First-principles data

BEEF-vdW run on Zn2MoHf2(100) slab [Cmmm], 5.4 Å thick film finished: work function = 4.05 eV
GGA-PBEsol run on SnPd2Sc2 [R-3m] finished: bulk modulus = 113 GPa
optB88-vdW+U run on ZrFeBr6 [C2/m], tellurium on the bromine site (site 2 of 2), 1-in-24 replacement finished: net spin moment of the cell = 1.001 μB
HISS run on Bi2AsTe [R-3m] (remark: doubtful) finished: density of states within about 0.2 eV of the Fermi level = 0.559 states/eV per atom, mean Fermi velocity = 10.13 10⁵ m/s
GGA-PBEsol run on LiNbO2 [P63/mmc], Pd substituting for Nb, 1 in 8 finished: theoretical widest gap near the Fermi level = 0.619 eV, theoretical gap between filled and empty levels = 0.000 eV
GGA-PBEsol run on Ga6NP4As [R3] finished: volume = 18.7 Å³/atom
r2SCAN+rVV10 run on ZnCd2Mg2S5 [Imm2], arsenic on the sulfur site (site 5 of 5), 1-in-15 replacement finished: net spin moment of the cell = 1 μB, largest spin moment on one atom = 0.373 μB
PET-OMAD-S+D3(BJ) (machine-learned potential) run on In3Ga3SeTe5 [Cm] (remark: without LO-TO splitting) finished: highest zone-center phonon = 259 cm-1
HISS run on RbSb(100) slab [P212121], 10.8 Å thick film finished: theoretical smallest direct gap = 0.303 eV [experimental value: bulk RbSb (P212121): band gap 0.88 eV]
LDA+U run on hafnium germanate [I41/a], lithium on the germanium site, 1-in-8 replacement finished: net spin moment of the cell = 3 μB, largest spin moment on one atom = 0.446 μB
r2SCAN+rVV10 run on InRuLa3 [P63/mmc] finished: formation energy = -0.49 eV/atom
r²SCAN run on C15 Os2Th, yttrium on the thorium site, 25% Y doping finished: lattice constant a = 7.662 Å, mean distance from the doped site to its 16 nearest neighbours = 3.195 Å, change in volume per atom = -1.235 %